r2SCAN+U run on CrTlF3 [No. 20] finished: average volume per atom = 16.3 Å³/atom
r2SCAN+rVV10 run on Ti5Se3S7 [No. 8] finished: average volume per atom = 20.2 Å³/atom
r2SCAN+rVV10 run on Be2TeSe [No. 122] finished: average volume per atom = 19.6 Å³/atom
DFT (PBE) run on Ti3Sn [Cmcm], no spin finished: average volume per atom = 18.0 Å³/atom
r2SCAN+rVV10 run on Gd2SbO4Cl [I4/mmm] finished: average volume per atom = 16.3 Å³/atom
rev-vdW-DF2 run on Sn2MgF6 [No. 146] finished: average volume per atom = 16.5 Å³/atom
r2SCAN meta-GGA run on PbGd3N [No. 221] finished: average volume per atom = 23.2 Å³/atom
r2SCAN meta-GGA run on Pt2EuKP2 [No. 164] finished: average volume per atom = 22.4 Å³/atom